Calculations on the (110) facet of SrAuP (P2_13) (t_film = 9.3 Å) with HSEsol yield a valence band maximum below the vacuum level of 2.75 eV.
With r2SCAN, we obtain for indium replacing cobalt in Co2B (I4/mcm) (1 in every 16 substituted) a length of lattice vector a of 5.015 angstrom, a c-axis length of 4.277 angstrom, a mean dopant-site bond length (CN = 15) of 2.563 angstrom and an atomic volume change ΔΩ/Ω0 of 4.217 %.
With r2SCAN, we obtain for copper replacing manganese in MnFe3N4 (I-42m) (1 in every 4 substituted) an average DOS within approximately ±0.4 eV of the Fermi level of 0.589 states/eV per atom.
Calculations on the (010) facet of Ga2Al2AsSb3 (Cm) (t_film = 8.5 Å) with HSE06 yield a theoretical bandgap of 1.35 eV.
Calculations on stannite Cu2ZnGeS4 (I-42m) with HSE06 yield a theoretical largest energy gap near the Fermi level of 1.646 eV and a theoretical HOMO-LUMO gap of 1.646 eV. As measured, Cu2ZnGeS4 (I-42m) has a band gap of 2.25 eV (stannite, 300 K, direct).
With r2SCAN, we obtain for Ta6FeGa2 (P-62m) a theoretical bandgap of 0.00 eV.
With HSE06, we obtain for the (100) facet of Ca2Cu2Ga (Immm) (t_film = 8.5 Å) a work function of 3.13 eV.
With r2SCAN, we obtain for the (100) facet of PtPd3Ni4 (I4/mmm) (t_film = 9.4 Å) a surface formation energy of 1.97 J/m2.
With r2SCAN, we obtain for the (110) facet of Zn2CdS3 (Cmc2_1) (t_film = 5.8 Å) an E_vac − E_CBM of 3.47 eV.
With PBEsol, we obtain for a neutral missing magnesium atom in Mg2La3Al7 (R-3m) (48 atoms per supercell) an average DOS within approximately ±0.4 eV of the Fermi level of 0.445 states/eV per atom.
Calculations on Hf substituting for Ta (site 2 of 2) in Ta2NbWSi8 (P2/m) (1 in 8) with r2SCAN+D3(BJ)+SOC (remark: doubtful) yield an average DOS within approximately ±0.4 eV of the Fermi level of 0.241 states/eV per atom.
With PBEsol, we obtain for Ta2Nb2RuCo7 (C2/m) an average DOS within approximately ±0.4 eV of the Fermi level of 1.438 states/eV per atom.
With SG4, we obtain for a thin (110)-oriented layer of PdCu4Zn5 (roughly 8 angstroms thick) (remark: doubtful) an average DOS within approximately ±0.2 eV of the Fermi level of 0.414 states/eV per atom.
With r2SCAN, we obtain for Cu8Ni4In3Sn (I4mm) a heat of formation of -0.02 eV per atom.
Calculations on Fe substituting for Mo in Mo3Al2C (P4132) (1 in 12) with PBEsol+SOC yield an average DOS within approximately ±0.4 eV of the Fermi level of 0.661 states/eV per atom, a M_tot per cell of 2.329 μB, a largest single-site spin moment (m_max) of 1.940 μB and a maximum on-site orbital magnetic moment (absolute value) of 0.062 μB.
Calculations on the (001) facet of Cu2HfS2Se (C2/m) (t_film = 13.3 Å) with r2SCAN+SOC yield a theoretical bandgap of 0.90 eV.
With HSE06, we obtain for Ti2N2O (Cmc2_1) a theoretical minimum direct band gap of 3.347 eV.
With vdW-DF3-opt1, we obtain for the (001) facet of Ta6Nb5 (C2/m) (t_film = 18.5 Å) a work function of 4.10 eV.
With PBEsol, we obtain for a neutral potassium interstitial in BaSi2 (P4_332) (silicon-rich, 24 atoms/cell) a formation energy of 4.40 eV.
With r2SCAN, we obtain for a neutral missing copper atom in Ba2Au3Cu (Fmmm) (36 atoms per supercell) an average outward relaxation of the first-neighbor shell around the defect of 0.062 angstrom and a largest displacement magnitude among host-lattice atoms of 0.086 angstrom.
With optB88-vdW, we obtain for a neutral aluminum-on-ruthenium antisite defect in RuPtAl2 (P4/mmm) (32-atom host supercell, chemical potentials taken from the elemental phases) (remark: doubtful: it includes the strain energy of another functional's geometry) a formation energy of 2.29 eV.
With r2SCAN+SOC, we obtain for the (110) surface of IrRhAl2 (Fm-3m) (8.4 Å film) an average DOS within approximately ±0.2 eV of the Fermi level of 0.448 states/eV per atom.
Calculations on BaSrSn2O4 (Pmm2) with PBEsol+D3(BJ) (remark: doubtful: it includes the strain energy of another functional's geometry) yield an E_mix (ref. SrSnO2 and BaSnO2, both Pmmn) of 15.77 meV atom⁻¹.
Calculations on bromine replacing fluorine (site 1 of 2) in Fr2KCdF6 (I4/m) (1 in every 18 substituted) with HISS (remark: doubtful: the average over energy may be far from the value at the Fermi level itself, and can even change the other way) yield an average DOS within approximately ±0.4 eV of the Fermi level of 0.482 states/eV per atom.